Computed values

BaNiSn3 (I4mm, no. 107) by r²SCAN => width of the hyperbolic frequency range 0.00 eV, absorptive part ε2 of the interband dielectric function averaged from 800 to 2500 nm 31
Hf4GaC2Bi (P-6m2, no. 187) by r²SCAN => width of the hyperbolic frequency range 0.00 eV, absorptive part ε2 of the interband dielectric function averaged from 800 to 2500 nm 36
Ba3Ag2Al7 (R-3m, no. 166) by r²SCAN => width of the hyperbolic frequency range 0.00 eV, absorptive part ε2 of the interband dielectric function averaged from 800 to 2500 nm 37
Ba3Mg7Pt4 (C2/m, no. 12) by r²SCAN => width of the hyperbolic frequency range 0.00 eV, absorptive part ε2 of the interband dielectric function averaged from 800 to 2500 nm 39
Sc3Pt2Zn9 (Immm) by r²SCAN => width of the hyperbolic frequency range 0.00 eV, absorptive part ε2 of the interband dielectric function averaged from 800 to 2500 nm 47
La3Pd2AgIn3 (P-62m, no. 189) by r²SCAN => width of the hyperbolic frequency range 0.00 eV, absorptive part ε2 of the interband dielectric function averaged from 800 to 2500 nm 32
AgIn4Ga (I4/mcm, no. 140) by r²SCAN => width of the hyperbolic frequency range 0.00 eV, absorptive part ε2 of the interband dielectric function averaged from 800 to 2500 nm 87
PdPtBi4 (P21/c, no. 14) by r2SCAN+rVV10 => width of the hyperbolic frequency range 0.00 eV, absorptive part ε2 of the interband dielectric function averaged from 800 to 2500 nm 56